Nb3 O8 Zr1 (I-42m) was studied in GGA-PBEsol, where its formation energy equals -2.73 eV/atom.